Calculated properties

Crystal & Space group & System & Functional & Remark & Result & measured \\
\hline
AgCoF$_4$ & P2/m, no. 10 & Ni$_{Co}$, 1/4 substitution & HSE06 & doubtful & calculated largest E$_g$ near the Fermi energy 0.743 eV & - \\
FrNa$_2$P & Pmmn, no. 59 & - & HSE06 & - & calculated largest E$_g$ near the Fermi energy 0.595 eV; calculated E$_{gap}$ (HOMO-LUMO) 0.595 eV & - \\
TiSn$_3$SSe$_7$ & P3m1, no. 156 & N$_{Se}$ (site 4 of 7), 1/28 substitution & HSEsol & - & calculated largest E$_g$ near the Fermi energy 0.545 eV; calculated E$_{gap}$ (HOMO-LUMO) 0.545 eV; net magnetic moment of the simulation cell (spin only) 1 μ_B; max. atomic spin moment m$_s$ 0.785 μ_B & - \\
Ba$_2$GaNbO$_6$ & P4/mmm, no. 123 & v$_{Nb}^{×}$, 40-atom supercell & r²SCAN & - & calculated largest E$_g$ near the Fermi energy 2.562 eV; calculated E$_{gap}$ (HOMO-LUMO) 0.000 eV & - \\
Hf3ZrS6Se2 & Pm & neutral Zr-on-Hf antisite (site 1 of 3), 24-atom cell & HSE06+D3(BJ) & - & calculated largest E$_g$ near the Fermi energy 1.462 eV; calculated E$_{gap}$ (HOMO-LUMO) 1.462 eV & - \\
MoSTe & - & Re$_{Mo}$ (8-fold site) in a sheet, 1/12 substitution & HSE06 & - & calculated largest E$_g$ near the Fermi energy 1.063 eV; calculated E$_{gap}$ (HOMO-LUMO) 0.000 eV & - \\
Mg$_2$Cd$_2$Se$_3$Te & R3m, no. 160 & Te$_{Cd}^{×}$ (next to 1 Se and 3 Te), 32-atom supercell & HISS & - & calculated largest E$_g$ near the Fermi energy 1.540 eV; calculated E$_{gap}$ (HOMO-LUMO) 1.540 eV & - \\
germanium(IV) sulfide & Fdd2, no. 43 & - & HISS & - & calculated largest E$_g$ near the Fermi energy 4.112 eV; calculated E$_{gap}$ (HOMO-LUMO) 4.112 eV & GeS2 (amorphous): optical gap = 3.15 eV \\
ScSbO$_4$ & C2/c, no. 15 & Se$_{O}$ (next to 2 Sb and 1 Sc), 1/16 substitution & HSE06 & - & calculated largest E$_g$ near the Fermi energy 3.488 eV; calculated E$_{gap}$ (HOMO-LUMO) 3.488 eV & - \\
Ba$_4$GaTaO$_8$ & Cmmm, no. 65 & S$_{O}$ (next to 1 Ga and 1 Ta), 1/24 substitution & PBE0 & - & calculated largest E$_g$ near the Fermi energy 5.117 eV; calculated E$_{gap}$ (HOMO-LUMO) 5.117 eV & - \\
antiperovskite Na$_3$TeH & - & - & HSE06 & - & calculated largest E$_g$ near the Fermi energy 3.533 eV; calculated E$_{gap}$ (HOMO-LUMO) 3.533 eV & - \\
Sr2MgTeO6 & C2/m & Se substituting for O (5-fold site), 1 in 24 & HISS & - & calculated largest E$_g$ near the Fermi energy 4.746 eV; calculated E$_{gap}$ (HOMO-LUMO) 4.746 eV & - \\